formula, case, method, remark, energy of substitutional Pd relative to the lowest-energy Pd configuration there [eV], energy of the Pd–vacancy complex on Rh sites above the most stable Pd configuration there [eV]
palladium diffusion along the CSL heterointerface of Rh(111) and Al-terminated α-phase Al2O3(0001), "3:1 supercell match, relative rotation 30°, with the strain (-2.2% and -2.2%) applied to Al2O3", r2SCAN, this method missed its lab check; an idealized interface; the cell's two interfaces act on each other across the thin layer, 0.00, 0.93